We ran transition-state theory on ωB97M-V//PBE0-D3(BJ) with Lindemann falloff on the gas-phase reaction Co(EtCp)2 → Co(EtCp)(CH3) + cyclo[C(CH2)CHCHCHCH] (remark: this method missed its lab check on main-group rates; a ground state's spin is unsure; a bond opens before this saddle, over an unknown barrier; the products need a change of spin) and found that its log10 of an upper bound on the rate constant in s⁻¹ (300 °C, in 100 Pa of N2) is -10.4.
We ran r²SCAN + Boltzmann transport (3- and 4-phonon scattering) on germanium (remark: only informally compared with measurements) and found that its lattice thermal conductivity at 300 K (isotopically pure) is 68.2 W/(m K).